Relaxed structures from a DFT study of a free-standing (001) film of 6 cation layers cut from monoclinic (P21/c) HfO2; 2×1 cell, bare, doped with 2 Nd for Hf and 1 O vacancy per 53 Å² cell

They can include metastable forms, forms that only their symmetry keeps from distorting, and reference structures, such as a clean host or a free molecule. Many lattices were held, and may come from another functional. Learned potentials proposed many of the starting structures, and made any amorphous part.

A film (22 Hf, 2 Nd and 47 O atoms), relaxed in r2SCAN+rVV10:
71
Lattice="10.1736 0 0 0 5.1829 0 0 0 29.4" pbc="T T F"
O 4.011 1.531 7.014
O 9.105 1.528 7.011
O 1.224 4.186 7.379
O 6.308 4.189 7.366
Hf 2.793 0.253 7.929
Hf 7.881 0.25 7.92
Hf 0.054 2.774 8.176
Hf 5.142 2.779 8.172
O 1.566 1.564 8.676
O 6.655 1.567 8.661
O 3.561 3.885 9.087
O 8.648 3.88 9.073
O 3.935 1.22 9.576
O 9.021 1.212 9.57
O 0.773 3.503 10.125
O 5.869 3.514 10.101
Hf 2.462 2.379 10.487
Hf 7.55 2.383 10.473
Hf 4.697 4.964 10.871
Hf 9.789 4.972 10.877
O 1.27 0.925 11.241
O 6.35 0.933 11.227
O 3.114 3.881 11.828
O 8.21 3.885 11.808
O 3.591 1.358 12.133
O 8.678 1.37 12.119
O 0.329 4.329 12.804
O 5.44 4.285 12.753
Hf 2.049 0.243 13.097
Hf 7.138 0.23 13.067
Hf 4.248 2.822 13.505
Hf 9.346 2.814 13.507
O 0.884 1.748 13.806
O 5.937 1.697 13.813
O 2.678 3.926 14.487
O 7.78 3.925 14.456
O 8.27 1.248 14.679
O 3.181 1.259 14.725
O 5.011 3.518 15.366
O 10.046 3.424 15.458
Hf 1.625 2.384 15.705
Hf 6.707 2.391 15.65
Hf 3.802 4.962 16.136
Hf 8.926 5.002 16.109
O 0.495 0.823 16.362
O 5.478 0.937 16.436
O 2.238 3.873 17.121
O 7.342 3.881 17.066
O 7.843 1.383 17.206
O 2.761 1.371 17.326
O 4.602 4.207 17.983
O 9.586 4.444 18.112
Hf 6.275 0.2 18.222
Hf 1.203 0.26 18.32
Hf 8.478 2.826 18.668
Hf 3.319 2.824 18.797
O 10.172 1.795 18.896
O 4.932 1.507 19.149
O 7.395 1.313 19.639
O 1.762 3.941 19.697
O 6.91 3.968 19.701
O 2.286 1.326 19.901
Hf 5.893 2.432 20.639
O 4.192 3.475 20.719
O 9.003 3.117 20.844
Hf 0.717 2.417 20.884
Nd 8.298 0.138 21.357
O 0.323 0.615 21.664
Nd 2.672 4.955 21.659
O 6.392 1.285 22.125
O 1.731 3.141 22.389

A film (22 Hf, 2 Nd and 47 O atoms), relaxed in r2SCAN+rVV10:
71
Lattice="10.1736 0 0 0 5.1829 0 0 0 29.4" pbc="T T F"
O 9.114 1.549 7.019
O 4.014 1.555 7.026
O 1.233 4.207 7.386
O 6.311 4.214 7.373
Hf 2.798 0.276 7.94
Hf 7.886 0.274 7.927
Hf 0.061 2.797 8.184
Hf 5.147 2.805 8.181
O 1.569 1.584 8.691
O 6.661 1.594 8.666
O 3.566 3.909 9.099
O 8.655 3.902 9.075
O 3.939 1.244 9.589
O 9.026 1.235 9.579
O 0.78 3.53 10.133
O 5.874 3.539 10.109
Hf 2.466 2.402 10.501
Hf 7.555 2.408 10.479
Hf 4.702 4.988 10.881
Hf 9.796 4.997 10.885
O 6.357 0.955 11.231
O 1.274 0.952 11.259
O 3.117 3.904 11.841
O 8.219 3.91 11.806
O 3.595 1.381 12.149
O 8.685 1.395 12.129
O 5.445 4.309 12.762
O 0.333 4.355 12.819
Hf 2.054 0.268 13.117
Hf 7.144 0.254 13.07
Hf 9.362 2.831 13.515
Hf 4.247 2.85 13.517
O 5.939 1.723 13.813
O 0.9 1.776 13.826
O 7.799 3.947 14.438
O 2.68 3.952 14.505
O 3.192 1.286 14.749
O 8.274 1.271 14.694
O 5.017 3.551 15.378
O 10.048 3.424 15.488
Hf 6.705 2.42 15.647
Hf 1.644 2.405 15.74
Hf 8.929 5.012 16.103
Hf 3.813 4.995 16.157
O 0.523 0.819 16.363
O 5.476 0.983 16.459
O 7.367 3.89 17.011
O 2.27 3.892 17.144
O 7.822 1.372 17.228
O 2.792 1.398 17.369
O 4.606 4.288 18.033
O 9.597 4.462 18.131
Hf 1.245 0.247 18.307
Hf 6.233 0.322 18.291
Hf 8.481 2.814 18.569
O 0.035 1.808 18.845
Hf 3.436 2.834 18.89
O 5.062 1.661 19.251
O 7.05 4.039 19.541
O 1.73 3.911 19.724
O 7.531 1.334 19.779
O 2.301 1.29 19.943
Hf 0.695 2.356 20.817
O 9.033 3.196 20.763
O 4.149 3.615 20.782
Hf 8.413 5.095 20.935
Nd 6.135 2.739 21.144
O 0.078 0.555 21.532
Nd 2.538 4.891 21.69
O 6.98 4.859 22.169
O 1.69 2.987 22.381

A film (22 Hf, 2 Nd and 47 O atoms), relaxed in r2SCAN+rVV10:
71
Lattice="10.1736 0 0 0 5.1829 0 0 0 29.4" pbc="T T F"
O 4.011 1.567 7.029
O 9.114 1.559 7.017
O 1.233 4.217 7.388
O 6.308 4.226 7.374
Hf 2.797 0.287 7.943
Hf 7.886 0.284 7.925
Hf 0.06 2.806 8.184
Hf 5.145 2.815 8.183
O 1.567 1.594 8.695
O 6.662 1.606 8.662
O 3.564 3.921 9.104
O 8.653 3.91 9.072
O 9.026 1.242 9.575
O 3.938 1.256 9.592
O 0.779 3.54 10.136
O 5.873 3.548 10.11
Hf 2.465 2.412 10.504
Hf 7.556 2.419 10.476
Hf 4.699 4.996 10.883
Hf 9.798 5.01 10.886
O 6.357 0.963 11.226
O 1.273 0.964 11.265
O 3.114 3.914 11.847
O 8.219 3.923 11.802
O 8.686 1.41 12.121
O 3.594 1.389 12.153
O 5.444 4.316 12.761
O 0.329 4.372 12.828
Hf 2.052 0.281 13.125
Hf 7.146 0.259 13.061
Hf 9.363 2.839 13.515
Hf 4.241 2.861 13.52
O 5.937 1.73 13.807
O 0.901 1.791 13.835
O 7.8 3.954 14.436
O 2.676 3.962 14.513
O 8.279 1.274 14.67
O 3.189 1.296 14.756
O 5.015 3.559 15.374
O 10.039 3.425 15.508
Hf 6.7 2.426 15.63
Hf 1.646 2.419 15.757
Hf 8.941 5.04 16.093
Hf 3.802 4.998 16.167
O 0.533 0.821 16.368
O 5.476 0.981 16.454
O 7.37 3.915 17.007
O 7.832 1.405 17.172
O 2.259 3.907 17.155
O 2.799 1.401 17.381
O 4.623 4.247 18.021
O 9.573 4.523 18.177
Hf 1.242 0.267 18.332
Hf 6.265 0.267 18.25
Hf 8.479 2.835 18.543
O 0.058 1.89 18.823
Hf 3.455 2.818 18.924
O 5.067 1.571 19.263
O 7.595 1.29 19.638
O 7.039 4.008 19.584
O 1.755 3.915 19.726
O 2.291 1.302 19.954
Hf 0.665 2.39 20.829
O 4.175 3.525 20.808
O 8.952 3.163 20.891
Hf 8.414 5.133 20.916
Nd 6.171 2.462 21.095
O 0.102 0.54 21.443
Nd 2.596 4.876 21.666
O 7 0.394 22.124
O 1.659 3.024 22.383

A film (22 Hf, 2 Nd and 47 O atoms), relaxed in r2SCAN+rVV10:
71
Lattice="10.1736 0 0 0 5.1829 0 0 0 29.5" pbc="T T F"
O 3.967 1.55 7.016
O 9.073 1.543 7.013
O 1.207 4.193 7.333
O 6.284 4.206 7.343
Hf 2.748 0.273 7.924
Hf 7.841 0.273 7.919
Hf 0.028 2.806 8.155
Hf 5.111 2.807 8.156
O 1.503 1.561 8.698
O 6.609 1.583 8.665
O 3.537 3.913 9.066
O 8.626 3.905 9.056
O 8.975 1.243 9.583
O 3.884 1.251 9.582
O 0.781 3.593 10.062
O 5.849 3.559 10.072
Hf 2.416 2.408 10.486
Hf 7.51 2.411 10.479
Hf 4.669 4.991 10.857
Hf 9.759 4.995 10.865
O 6.306 0.977 11.238
O 1.175 1.032 11.311
O 3.089 3.911 11.801
O 8.188 3.926 11.784
O 3.534 1.371 12.139
O 8.635 1.408 12.156
O 0.354 4.251 12.733
O 5.426 4.282 12.721
Hf 1.997 0.259 13.106
Hf 7.105 0.253 13.078
Hf 4.221 2.84 13.482
Hf 9.308 2.856 13.535
O 5.882 1.678 13.83
O 0.731 1.62 13.989
O 2.652 3.932 14.445
O 7.78 3.958 14.42
O 3.114 1.28 14.723
O 8.231 1.315 14.745
O 4.99 3.528 15.321
O 10.142 3.673 15.462
Hf 6.64 2.385 15.689
Hf 1.584 2.381 15.757
Hf 3.808 4.98 16.078
Hf 8.888 5.099 16.171
O 5.405 0.95 16.475
O 0.219 1.305 16.807
O 7.377 3.871 16.962
O 2.343 3.807 17.085
O 2.815 1.27 17.32
O 7.627 1.289 17.254
O 4.66 4.147 17.921
Hf 6.337 0.076 18.305
O 9.369 4.757 18.27
Nd 1.305 0.018 18.642
Nd 8.869 2.569 18.621
Hf 3.552 2.664 18.619
O 5.029 1.445 19.183
O 1.581 2.761 19.408
O 7.041 3.777 19.63
O 7.392 1.109 20.083
O 4.248 3.519 20.523
O 9.64 3.446 20.749
O 2.286 0.689 20.766
Hf 5.954 2.341 20.948
Hf 8.225 4.738 21.172
Hf 0.993 2.296 21.35
O 9.759 0.883 21.641
Hf 3.518 4.801 21.791
O 4.974 0.969 22.073
O 6.969 3.575 22.189
O 2.166 3.449 22.487

A film (22 Hf, 2 Nd and 47 O atoms), relaxed in r2SCAN+rVV10:
71
Lattice="10.1736 0 0 0 5.1829 0 0 0 29.4" pbc="T T F"
O 3.941 1.59 7.005
O 9.024 1.592 6.987
O 1.188 4.237 7.282
O 6.263 4.239 7.301
Hf 2.712 0.317 7.906
Hf 7.799 0.323 7.897
Hf 0.002 2.86 8.111
Hf 5.083 2.861 8.131
O 1.461 1.605 8.669
O 6.549 1.607 8.674
O 3.516 3.96 9.037
O 8.606 3.964 9.024
O 3.836 1.298 9.582
O 8.929 1.306 9.556
O 0.77 3.663 9.987
O 5.845 3.653 10.023
Hf 2.375 2.463 10.47
Hf 7.465 2.454 10.462
Hf 4.636 5.036 10.841
Hf 9.732 5.039 10.813
O 1.137 1.09 11.281
O 6.219 1.085 11.286
O 3.072 3.97 11.769
O 8.16 3.969 11.756
O 8.58 1.426 12.12
O 3.49 1.439 12.159
O 0.371 4.237 12.607
O 5.427 4.266 12.685
Hf 1.967 0.292 13.082
Hf 7.053 0.299 13.073
Hf 4.192 2.893 13.513
Hf 9.285 2.903 13.453
O 0.66 1.602 13.94
O 5.761 1.627 13.959
O 2.683 4.004 14.412
O 7.75 3.981 14.394
O 8.149 1.334 14.7
O 3.072 1.371 14.752
O 0.019 3.793 15.184
O 5.077 3.739 15.393
Hf 1.475 2.424 15.705
Hf 6.607 2.369 15.735
Hf 8.875 5.052 16.043
Hf 3.777 5.093 16.139
O 10.106 1.466 16.698
O 5.164 1.387 16.754
O 7.554 3.714 16.973
O 2.346 3.778 16.976
O 2.371 1.152 17.226
O 7.705 1.134 17.309
O 9.853 4.168 17.819
O 4.339 4.693 18.205
Hf 8.953 2.438 18.322
Nd 3.812 2.421 18.512
Hf 1.34 5.103 18.473
Nd 6.486 4.93 18.72
O 0.063 1.289 19.352
O 7.175 2.761 19.411
O 2.155 3.644 19.635
O 2.468 0.984 20.103
O 4.898 3.384 20.5
O 9.753 3.56 20.493
O 7.563 0.562 20.708
Hf 1.079 2.261 21.039
Hf 3.456 4.628 21.079
Hf 6.404 2.227 21.228
O 4.933 0.819 21.459
Hf 8.858 4.741 21.725
O 0.06 0.95 22.177
O 2.276 3.467 22.173
O 7.535 3.348 22.413

A film (22 Hf, 2 Nd and 47 O atoms), relaxed in r2SCAN+rVV10:
71
Lattice="10.1736 0 0 0 5.1829 0 0 0 29.4" pbc="T T F"
O 3.82 1.566 6.997
O 8.921 1.559 7.009
O 1.074 4.206 7.29
O 6.163 4.212 7.285
Hf 2.596 0.295 7.905
Hf 7.687 0.292 7.91
Hf 4.977 2.837 8.116
Hf 10.063 2.837 8.128
O 1.339 1.569 8.692
O 6.436 1.581 8.669
O 3.412 3.945 9.032
O 8.497 3.935 9.036
O 3.724 1.288 9.57
O 8.809 1.276 9.59
O 0.662 3.645 10.004
O 5.748 3.636 9.99
Hf 2.255 2.424 10.477
Hf 7.349 2.435 10.476
Hf 4.532 5.012 10.814
Hf 9.614 5.007 10.841
O 1.002 1.077 11.321
O 6.12 1.052 11.272
O 2.964 3.94 11.771
O 8.056 3.934 11.773
O 3.368 1.396 12.135
O 8.468 1.39 12.181
O 0.261 4.2 12.646
O 5.342 4.219 12.606
Hf 1.852 0.27 13.106
Hf 6.933 0.264 13.084
Hf 4.061 2.893 13.451
Hf 9.205 2.857 13.509
O 5.638 1.621 13.884
O 0.562 1.559 14.015
O 2.55 3.957 14.437
O 7.683 3.972 14.415
O 2.983 1.333 14.722
O 7.99 1.318 14.804
O 5.013 3.82 15.168
O 10.102 3.736 15.268
Hf 6.401 2.425 15.656
Hf 1.465 2.387 15.77
Hf 8.771 4.993 16.087
Hf 3.737 5.084 16.129
O 10.025 1.41 16.717
O 5.012 1.462 16.656
O 7.413 3.606 17.014
O 2.409 3.727 17.054
O 2.433 1.15 17.274
O 7.554 0.941 17.557
O 9.651 4.17 17.852
O 4.863 4.366 17.863
Hf 8.881 2.386 18.202
Nd 3.862 2.465 18.562
Hf 6.594 4.776 18.768
Nd 1.324 4.981 18.774
O 0.21 1.786 19.441
O 7.616 3.185 19.582
O 5.36 1.069 19.685
O 2.653 1.175 20.405
O 2.674 3.757 20.426
O 7.744 0.674 20.518
O 5.373 3.728 20.48
O 0.09 4.066 20.814
Hf 4.221 0.077 21.016
Hf 1.129 2.36 21.058
Hf 6.594 2.312 21.217
Hf 8.911 4.966 21.796
O 5.245 1.174 22.285
O 0.037 1.27 22.337
O 7.731 3.461 22.403

A film (22 Hf, 2 Nd and 47 O atoms), relaxed in r2SCAN+rVV10:
71
Lattice="10.1736 0 0 0 5.1829 0 0 0 29.5" pbc="T T F"
O 8.63 0.977 7.017
O 6.268 3.52 7.208
O 0.86 3.746 7.326
O 3.64 0.92 7.409
Hf 9.825 2.274 7.998
Hf 4.96 2.316 8.123
Hf 7.519 4.892 8.065
Hf 2.254 4.893 8.296
O 1.166 1.338 8.794
O 6.039 0.78 8.868
O 3.497 3.379 9.061
O 8.616 3.485 9.09
O 8.683 0.911 9.612
O 5.966 3.311 9.855
O 1.088 3.972 10.031
O 3.314 0.622 10.069
Hf 2.162 2.299 10.502
Hf 4.996 4.911 10.584
Hf 7.558 2.247 10.697
Hf 9.709 4.922 11.05
O 6.132 1.078 11.423
O 0.858 1.194 11.447
O 8.03 3.886 11.759
O 8.639 1.337 12.304
O 3.161 2.31 12.254
O 4.652 4.468 12.538
O 0.355 3.996 12.677
Nd 2.201 0.198 13.155
Nd 6.893 0.032 13.468
Hf 9.507 2.634 13.771
Hf 4.349 2.863 13.849
O 6.131 2.071 14.038
O 0.901 1.571 14.305
O 8.169 3.835 14.773
O 2.947 3.944 14.865
O 3.422 1.381 15.012
O 8.362 1.282 15.114
O 5.454 4.028 15.335
O 0.301 3.708 15.514
Hf 1.808 2.463 16.01
Hf 6.933 2.55 15.985
Hf 9.199 5.02 16.359
Hf 4.036 5.082 16.402
O 5.633 1.2 16.764
O 0.57 1.103 16.868
O 7.612 4.01 17.315
O 2.524 3.94 17.381
O 2.951 1.397 17.698
O 8.012 1.465 17.719
O 4.93 4.253 18.109
O 9.981 4.268 18.197
Hf 6.479 0.363 18.602
Hf 1.37 0.335 18.665
Hf 3.645 2.927 18.997
Hf 8.729 2.924 19.023
O 0.158 1.715 19.494
O 5.249 1.71 19.453
O 2.185 4.073 19.921
O 7.277 4.119 19.887
O 2.505 1.421 20.437
O 7.593 1.452 20.449
O 4.575 3.803 20.757
O 9.65 3.787 20.82
Hf 6.019 2.535 21.339
Hf 0.939 2.529 21.363
Hf 3.319 5.068 21.566
Hf 8.395 5.082 21.568
O 4.837 1.165 22.176
O 9.926 1.155 22.196
O 2.105 3.794 22.483
O 7.156 3.813 22.462

A film (22 Hf, 2 Nd and 47 O atoms), relaxed in r2SCAN+rVV10:
71
Lattice="10.1736 0 0 0 5.1829 0 0 0 29.3" pbc="T T F"
O 3.605 1.469 6.986
O 8.414 1.579 7.154
O 0.664 4.231 7.262
O 5.88 4.131 7.382
Hf 2.267 0.263 7.859
Hf 7.266 0.29 8.116
Hf 9.703 2.86 8.144
Hf 4.656 2.762 8.161
O 1.013 1.598 8.611
O 3.047 3.806 8.79
O 5.971 1.462 9.094
O 8.176 3.952 9.143
O 3.371 1.21 9.517
O 8.453 1.317 9.714
O 0.359 3.692 9.978
O 5.517 3.849 10.099
Hf 1.984 2.514 10.366
Hf 7.127 2.602 10.655
Hf 4.46 0.148 10.906
Hf 9.4 5.104 10.899
O 0.806 1.113 11.278
O 2.882 4.045 11.519
O 5.649 1.695 11.807
O 7.832 4.111 11.859
O 3.085 1.502 11.972
O 8.371 1.603 12.254
O 0.157 4.239 12.649
O 4.895 4.64 12.906
Hf 1.821 0.217 13.001
Hf 4.121 2.772 13.164
Nd 6.906 0.341 13.497
Hf 9.299 2.83 13.651
O 0.654 1.554 13.967
O 2.662 3.824 14.206
O 3.101 1.317 14.504
O 5.523 2.606 14.647
O 7.934 3.917 14.798
O 8.379 1.41 15.094
O 0.209 3.684 15.33
Hf 1.736 2.408 15.646
Nd 4.133 4.897 15.804
Hf 6.92 2.46 16.139
Hf 9.218 5.019 16.3
O 6.146 0.591 16.399
O 0.71 0.997 16.651
O 2.669 3.63 17.045
O 7.956 3.733 17.33
O 3.211 1.12 17.445
O 5.391 3.537 17.489
O 8.158 1.191 17.782
O 0.062 4.122 18.021
Hf 1.64 0.132 18.401
Hf 6.578 5.085 18.396
Hf 3.913 2.633 18.644
Hf 9.058 2.722 18.935
O 5.526 1.388 19.202
O 0.509 1.543 19.324
O 2.59 3.92 19.585
O 7.673 4.028 19.784
O 2.866 1.286 20.158
O 5.073 3.777 20.201
O 7.996 1.432 20.512
O 10.03 3.639 20.689
Hf 6.386 2.476 21.138
Hf 1.339 2.376 21.157
Hf 3.778 4.947 21.182
Hf 8.775 4.974 21.441
O 5.162 1.107 21.918
O 0.205 1.005 22.04
O 2.63 3.658 22.144
O 7.436 3.769 22.314

A film (22 Hf, 2 Nd and 47 O atoms), relaxed in r2SCAN+rVV10:
71
Lattice="10.1736 0 0 0 5.1829 0 0 0 29.3" pbc="T T F"
O 3.815 1.43 6.977
O 8.927 1.421 6.977
O 6.175 4.061 7.194
O 1.07 4.08 7.308
Hf 7.69 0.137 7.854
Hf 2.592 0.175 7.905
Hf 4.993 2.711 8.059
Hf 10.052 2.695 8.116
O 6.425 1.422 8.615
O 1.341 1.452 8.687
O 3.426 3.807 9.01
O 8.5 3.798 8.986
O 8.804 1.116 9.544
O 3.706 1.159 9.565
O 5.804 3.547 9.887
O 0.635 3.483 10.044
Hf 7.317 2.252 10.43
Hf 2.27 2.328 10.471
Hf 4.551 4.862 10.755
Hf 9.621 4.901 10.832
O 1.055 0.926 11.294
O 6.054 0.964 11.253
O 8.169 3.665 11.739
O 2.881 3.889 11.748
O 8.549 1.178 12.086
O 3.41 1.343 12.187
O 5.266 3.943 12.446
O 0.271 4.175 12.819
Hf 1.927 0.188 13.093
Hf 9.266 2.597 13.296
Nd 6.91 5.171 13.272
Hf 4.117 2.76 13.515
O 0.722 1.652 13.888
O 5.837 1.823 14.064
O 2.772 4.026 14.502
O 8.38 3.776 14.767
O 3.202 1.338 14.882
O 8.234 1.295 14.964
O 5.362 3.983 15.214
Hf 6.691 2.48 15.797
Nd 1.462 2.535 15.933
Hf 3.961 5.101 16.162
Hf 8.857 5.068 16.312
O 0.536 0.532 16.499
O 5.502 1.182 16.76
O 7.458 3.839 17.246
O 2.608 3.979 17.248
O 7.926 1.236 17.601
O 2.769 1.333 17.646
O 9.995 3.768 17.731
O 4.893 4.13 17.968
Hf 1.319 0.067 18.45
Hf 6.342 0.19 18.542
Hf 8.643 2.742 18.849
Hf 3.624 2.809 18.816
O 0.026 1.419 19.239
O 5.139 1.55 19.402
O 2.086 3.817 19.739
O 7.219 3.946 19.763
O 2.381 1.166 20.325
O 7.485 1.275 20.339
O 9.621 3.638 20.523
O 4.516 3.675 20.636
Hf 0.878 2.337 21.145
Hf 5.923 2.362 21.248
Hf 8.349 4.894 21.387
Hf 3.227 4.896 21.458
O 9.85 0.989 22.001
O 4.717 1.013 22.099
O 1.99 3.588 22.311
O 7.128 3.639 22.323

A film (22 Hf, 2 Nd and 47 O atoms), relaxed in r2SCAN+rVV10:
71
Lattice="10.1736 0 0 0 5.1829 0 0 0 29.5" pbc="T T F"
O 3.723 2.059 6.994
O 1.087 4.718 7.057
O 8.749 2.078 7.179
O 6.281 4.485 7.328
Hf 2.431 0.857 7.867
Hf 10.078 3.434 7.996
Hf 7.556 0.769 8.073
Hf 4.959 3.242 8.127
O 3.604 4.64 8.696
O 1.088 2.033 8.799
O 8.655 4.518 8.939
O 5.996 1.643 9.049
O 3.456 1.941 9.607
O 8.426 1.661 9.83
O 0.83 4.369 9.757
O 5.754 3.984 10.005
Hf 4.517 0.382 10.44
Hf 2.016 2.967 10.646
Hf 9.52 0.203 10.744
Hf 6.944 2.605 10.945
O 0.748 1.589 11.517
O 3.162 4.521 11.456
O 5.867 1.05 11.741
O 8.408 3.958 11.721
O 3.231 1.872 12.204
O 8.411 1.422 12.335
O 0.793 4.146 12.335
O 5.97 3.401 12.653
Hf 2.084 0.409 13.065
Hf 9.72 2.744 13.064
Nd 7.095 5.18 13.515
Hf 4.451 2.643 13.659
O 0.588 1.397 14.105
O 3.082 4.096 14.175
O 5.485 1.21 14.702
O 3.042 1.377 14.797
O 9.352 3.884 14.751
O 5.446 3.674 15.325
O 7.938 1.188 15.396
Hf 4.076 5.127 15.84
Nd 1.431 2.59 15.984
Hf 6.443 2.178 16.435
Hf 8.982 5.024 16.436
O 2.557 4.368 16.846
O 0.116 1.164 17.165
O 7.735 3.622 17.165
O 5.295 0.717 17.296
O 2.659 1.537 17.758
O 0.119 3.812 17.78
O 7.779 0.997 17.983
O 5.365 3.25 18.043
Hf 1.583 5.165 18.554
Hf 9.181 2.384 18.757
Hf 6.512 4.803 18.854
Hf 4.011 2.204 19.058
O 2.774 3.785 19.493
O 0.101 0.925 19.669
O 7.698 3.401 19.743
O 5.072 0.646 19.893
O 2.531 0.944 20.45
O 10.045 3.25 20.561
O 7.44 0.554 20.702
O 4.924 3.129 20.803
Hf 0.971 1.817 21.426
Hf 3.569 4.527 21.372
Hf 8.623 4.335 21.505
Hf 6.096 1.729 21.634
O 2.246 3.284 22.171
O 9.952 0.508 22.322
O 7.439 3.052 22.444
O 4.803 0.527 22.506
